{"compound": "a 5-atom Cu cluster on a free monolayer of MoS2, with one top S in 16 missing", "system": "lowest form found, unreacted with the surface", "method": "r2SCAN+rVV10", "remark": "this method missed its lab check; each separated part has a vacancy of its own", "Eb = [n E_adatom/slab − E_cluster/slab − (n − 1) E_slab]/n [eV]": -0.32, "binding energy of one atom to the rest of the adsorbed cluster, relative to an isolated adatom (positive if bound) [eV]": -0.82, "binding energy relative to separate adsorbed clusters of 3 and 2 atoms (positive if bound) [eV]": -0.01}
{"compound": "Nb_2 cluster on monolayer WSe₂", "system": "minimum-energy configuration found, non-reacted with the surface", "method": "rev-vdW-DF2", "remark": "the same calculation in r2SCAN+rVV10 missed its lab check", "Eb = [n E_adatom/slab − E_cluster/slab − (n − 1) E_slab]/n [eV]": 1.37, "binding energy of one atom to the rest of the adsorbed cluster, relative to an isolated adatom (positive if bound) [eV]": 2.75, "formation energy per atom relative to the bulk metal [eV]": 3.98}
{"compound": "rhodium cluster (n = 2) on a bare MgO(100) substrate", "system": "minimum-energy configuration found, non-reacted with the surface", "method": "DFT (PBEsol)", "remark": "the same calculation in r2SCAN+rVV10 missed its lab check", "Eb = [n E_adatom/slab − E_cluster/slab − (n − 1) E_slab]/n [eV]": 1.02, "binding energy of one atom to the rest of the adsorbed cluster, relative to an isolated adatom (positive if bound) [eV]": 2.03, "formation energy per atom relative to the bulk metal [eV]": 3.69, "binding energy per atom relative to free atoms (positive = bound) [eV]": 2.99}
{"compound": "4-atom Ag cluster on CH₃-terminated Si(111), with one CH₃ per top-layer Si atom", "system": "minimum-energy configuration found, non-reacted with the surface", "method": "HSE06+D3(BJ)//r2SCAN+rVV10", "remark": "the same calculation in r2SCAN+rVV10 missed its lab check", "Eb = [n E_adatom/slab − E_cluster/slab − (n − 1) E_slab]/n [eV]": 1.04, "binding energy per atom relative to free atoms (positive = bound) [eV]": 1.28, "binding energy relative to separate adsorbed clusters of 2 and 2 atoms (positive if bound) [eV]": 1.12}
{"compound": "Co_6 cluster on the bare TiN(111) surface with Ti as the outermost layer", "system": "minimum-energy configuration found, non-reacted with the surface", "method": "r2SCAN+rVV10", "remark": "this method missed its lab check; the slab's magnetism may be an artefact; a cluster changed between flat and heaped in this method", "Eb = [n E_adatom/slab − E_cluster/slab − (n − 1) E_slab]/n [eV]": 0.41, "binding energy per atom relative to free atoms (positive = bound) [eV]": 4.58, "binding energy relative to separate adsorbed clusters of 4 and 2 atoms (positive if bound) [eV]": 0.93, "binding energy relative to separate adsorbed clusters of 3 and 3 atoms (positive if bound) [eV]": 0.81}
{"compound": "a 5-atom Au cluster on Ti(0001)", "system": "lowest form found, unreacted with the surface", "method": "DFT (PBEsol)", "remark": "the same calculation in r2SCAN+rVV10 missed its lab check; the program warned about an electronic state; the slab's magnetism may be an artefact", "Eb = [n E_adatom/slab − E_cluster/slab − (n − 1) E_slab]/n [eV]": -0.03, "binding energy of one atom to the rest of the adsorbed cluster, relative to an isolated adatom (positive if bound) [eV]": -0.06, "formation energy per atom relative to the bulk metal [eV]": -0.93, "binding energy per atom relative to free atoms (positive = bound) [eV]": 4.67, "binding energy relative to separate adsorbed clusters of 3 and 2 atoms (positive if bound) [eV]": -0.04}
{"compound": "a 4-atom Co cluster on monolayer 1T-HfS2", "system": "lowest form found, unreacted with the surface", "method": "r2SCAN+rVV10", "remark": "this method missed its lab check; the flat form isn't level", "Eb = [n E_adatom/slab − E_cluster/slab − (n − 1) E_slab]/n [eV]": -0.08, "binding energy per atom relative to free atoms (positive = bound) [eV]": 3.47}
{"compound": "Pt ad-cluster of 3 atoms on Cu(111)", "system": "minimum-energy configuration found, non-reacted with the surface", "method": "r2SCAN+rVV10", "remark": "this method missed its lab check", "Eb = [n E_adatom/slab − E_cluster/slab − (n − 1) E_slab]/n [eV]": 0.47, "binding energy of one atom to the rest of the adsorbed cluster, relative to an isolated adatom (positive if bound) [eV]": 0.90, "formation energy per atom relative to the bulk metal [eV]": 0.91, "binding energy per atom relative to free atoms (positive = bound) [eV]": 5.20}
{"compound": "Nb_6 cluster on an h-BN monolayer", "system": "minimum-energy configuration found, non-reacted with the surface", "method": "DFT (PBEsol)", "remark": "the same calculation in r2SCAN+rVV10 missed its lab check", "Eb = [n E_adatom/slab − E_cluster/slab − (n − 1) E_slab]/n [eV]": 3.89, "binding energy of one atom to the rest of the adsorbed cluster, relative to an isolated adatom (positive if bound) [eV]": 4.73, "formation energy per atom relative to the bulk metal [eV]": 2.69, "binding energy relative to separate adsorbed clusters of 4 and 2 atoms (positive if bound) [eV]": 4.94, "binding energy relative to separate adsorbed clusters of 3 and 3 atoms (positive if bound) [eV]": 3.06}
{"compound": "a 4-atom Cu cluster on bare RuO2(110)", "system": "lowest form found, unreacted with the surface", "method": "DFT (PBEsol)", "remark": "the same calculation in r2SCAN+rVV10 missed its lab check; the slab's magnetism may be an artefact", "Eb = [n E_adatom/slab − E_cluster/slab − (n − 1) E_slab]/n [eV]": 0.89, "binding energy of one atom to the rest of the adsorbed cluster, relative to an isolated adatom (positive if bound) [eV]": 1.45, "formation energy per atom relative to the bulk metal [eV]": 0.73, "binding energy per atom relative to free atoms (positive = bound) [eV]": 3.35, "binding energy relative to separate adsorbed clusters of 2 and 2 atoms (positive if bound) [eV]": 0.61}
{"compound": "cluster of 2 rhodium atoms on a silanized, (101)-oriented α-cristobalite SiO₂ substrate with 2.4 trimethylsilyloxy and 2.4 OH groups per square nanometre", "system": "minimum-energy configuration found, non-reacted with the surface", "method": "r2SCAN+rVV10", "remark": "this method missed its lab check; an atom lies within the surface; may include a change of the surface itself; rests on an intact structure that is metastable against reacting with the surface; the flat form isn't level", "Eb = [n E_adatom/slab − E_cluster/slab − (n − 1) E_slab]/n [eV]": 0.44, "binding energy of one atom to the rest of the adsorbed cluster, relative to an isolated adatom (positive if bound) [eV]": 0.87}
{"compound": "cluster of 5 Rh atoms on the clean (100) surface of distorted cubic TaN", "system": "minimum-energy configuration found, non-reacted with the surface", "method": "RPBE", "remark": "the same calculation in r2SCAN+rVV10 missed its lab check; a larger cell may hold a lower, longer shape; rests on an intact structure that is metastable against reacting with the surface; a soft, vacancy-free slab, unlike the real crystal", "Eb = [n E_adatom/slab − E_cluster/slab − (n − 1) E_slab]/n [eV]": 0.49, "binding energy of one atom to the rest of the adsorbed cluster, relative to an isolated adatom (positive if bound) [eV]": 0.84, "formation energy per atom relative to the bulk metal [eV]": 0.65, "binding energy per atom relative to free atoms (positive = bound) [eV]": 4.34}
{"compound": "4-atom Ni nanocluster on the hydroxylated α-Al₂O₃(0001) surface carrying 15.3 bridging OH per nm²", "system": "minimum-energy configuration found, non-reacted with the surface", "method": "r2SCAN+rVV10", "remark": "this method missed its lab check", "Eb = [n E_adatom/slab − E_cluster/slab − (n − 1) E_slab]/n [eV]": 1.34, "binding energy of one atom to the rest of the adsorbed cluster, relative to an isolated adatom (positive if bound) [eV]": 2.36, "formation energy per atom relative to the bulk metal [eV]": 2.30, "binding energy per atom relative to free atoms (positive = bound) [eV]": 2.55, "binding energy relative to separate adsorbed clusters of 2 and 2 atoms (positive if bound) [eV]": 1.98}
{"compound": "Pt ad-cluster of 6 atoms on Mo(110)", "system": "minimum-energy configuration found, non-reacted with the surface", "method": "RPBE", "remark": "the same calculation in r2SCAN+rVV10 missed its lab check", "Eb = [n E_adatom/slab − E_cluster/slab − (n − 1) E_slab]/n [eV]": 0.09, "binding energy of one atom to the rest of the adsorbed cluster, relative to an isolated adatom (positive if bound) [eV]": 0.15, "formation energy per atom relative to the bulk metal [eV]": -0.96, "binding energy per atom relative to free atoms (positive = bound) [eV]": 5.78, "binding energy relative to separate adsorbed clusters of 4 and 2 atoms (positive if bound) [eV]": 0.37, "binding energy relative to separate adsorbed clusters of 3 and 3 atoms (positive if bound) [eV]": 0.40}
{"compound": "Bi ad-cluster of 3 atoms on Ru(0001)", "system": "minimum-energy configuration found, non-reacted with the surface", "method": "r2SCAN+rVV10", "remark": "this method missed its lab check", "Eb = [n E_adatom/slab − E_cluster/slab − (n − 1) E_slab]/n [eV]": 0.06, "binding energy of one atom to the rest of the adsorbed cluster, relative to an isolated adatom (positive if bound) [eV]": 0.10, "binding energy per atom relative to free atoms (positive = bound) [eV]": 4.36}
{"compound": "copper cluster (n = 5) on a bare TaC(100) substrate", "system": "minimum-energy configuration found, non-reacted with the surface", "method": "DFT (PBEsol)", "remark": "the same calculation in r2SCAN+rVV10 missed its lab check", "Eb = [n E_adatom/slab − E_cluster/slab − (n − 1) E_slab]/n [eV]": 0.79, "binding energy of one atom to the rest of the adsorbed cluster, relative to an isolated adatom (positive if bound) [eV]": 1.08, "formation energy per atom relative to the bulk metal [eV]": 0.67, "binding energy per atom relative to free atoms (positive = bound) [eV]": 3.40, "binding energy relative to separate adsorbed clusters of 3 and 2 atoms (positive if bound) [eV]": 0.95}